Within AM05, Co7Ge4 (space group P-6m2) (+1.5% biaxial strain in the (0001) plane) is found to have a calculated bandgap of 0.00 eV.
Within DFT (r2SCAN), Ga₃InAlN₅ (space group Cm, no. 8) is found to have a calculated bandgap of 1.41 eV.
ordered LiCl₀.₅Br₀.₅ (space group R3̄m, no. 166) ([11̄00], [0001] shear strain component = +1.5%) was studied in HSE06@PBE, where its calculated bandgap equals 6.10 eV.
TaVN₂ (space group P6̄, no. 174) ([11̄00], [112̄0] shear strain component = +5.4%) was studied in optB88-vdW, where its calculated bandgap equals 0.00 eV.
Y₂HgSe₄ (space group P3m1, no. 156) (pressure: 1.5 GPa) was studied in DFT (PBE) (remark: doubtful: so small a gap may close between the k-points), where its calculated bandgap equals 0.03 eV.
Within TASK, TiSn₂GeO₈ (space group Cmm2, no. 35) is found to have a calculated bandgap of 2.80 eV.
tungsten(IV) telluride (space group R3m, no. 160) was studied in r²SCAN+rVV10, where its calculated bandgap equals 1.06 eV. In the lab, WTe2 (1T') shows a band gap of 0.06 eV (monolayer, film, epitaxial, approximate, spin-orbit gap, STS and ARPES).
Within DFT (r2SCAN), GeC₃O₈ (space group C2, no. 5) (same cell size and shape as SiC₃O₈) is found to have a calculated bandgap of 5.34 eV.